compound  space group  case  theory  result
fcc Ir  Fm-3m, No. 225  uniaxially strained by -2.25% along [111]  r²SCAN  resistivity times mean free path, ρλ (in the basal plane) 3.655 10⁻¹⁶ Ω m²; resistivity times mean free path, ρλ (along c) 3.848 10⁻¹⁶ Ω m²; energy relative to the unstrained cell 15.06 meV/atom; uniaxial stress, positive in tension -15.57 GPa
SrCaCl4  P4/mmm  -  r²SCAN  theoretical band gap 5.48 eV